Within SevenNet-l3i5 (machine-learned potential), BaScGa (space group P4/nmm) (remark: doubtful: it relaxed to a cell whose proportions differ from the given one's by over 8%) is found to have a bulk modulus of 26 GPa.
Within DFT-PBEsol, PtW$_{4}$ (space group R$\bar{3}$m) is found to have a bulk modulus of 307 GPa.
Within DFT-r2SCAN, ZrSi (space group Fm$\bar{3}$m) is found to have a bulk modulus of 116 GPa.
Within DFT-HSE06, Y3RhZn2 (space group P4/mmm) is found to have a bulk modulus of 73 GPa.
Ge$_{5}$Sb$_{3}$ (space group Pm$\bar{3}$m) was studied in vdW-DF, where its bulk modulus equals 50 GPa.
Within DFT-HSE06, Ni$_{2}$IrGe$_{4}$ (space group R$\bar{3}$m) is found to have a bulk modulus of 146 GPa.
In2PSb (space group Cm) was studied in DFT-PBEsol, where its bulk modulus equals 53 GPa.
Within DFT-PBEsol, Ga$_{7}$P$_{2}$As$_{5}$ (space group R3m) is found to have a bulk modulus of 73 GPa.
RuTaP (space group F$\bar{4}$3m) was studied in PET-OMat-S (machine-learned potential), where its bulk modulus equals 194 GPa.
MgCdS2 (space group I-42d) was studied in DFT-r2SCAN, where its bulk modulus equals 61 GPa.
Within HSE03, ordered K$_{0.5}$Rb$_{0.5}$ClF (space group Cmcm) is found to have a bulk modulus of 19 GPa.
Within DFT-HSE06, In$_{2}$RbClBr$_{2}$ (space group I4/mmm) is found to have a bulk modulus of 16 GPa.